Calculated properties

Task: estimate the r²SCAN result for Mn3Ge5Br16 (Cm).
Answer: heat of formation -0.81 eV atom⁻¹